HSE06 hybrid DFT predicts that HfZnIn2 (space group P4/mmm) has a calculated band gap of 0.00 eV.